First-principles data

| compound | symmetry | system | theory | band gap of the bands used, in HSE06 with spin-orbit coupling [eV] |
|---|---|---|---|---|
| ZnMgCaAs₂ | #156 | temperature: 900, bands: hse06, carriers: electrons, doping: 19 | r²SCAN's bands fitted to HSE06's (with spin-orbit coupling) | 1.50 |
| W₃TeO₁₂ | #1 | - | r²SCAN's bands fitted to HSE06's (with spin-orbit coupling) | 3.31 |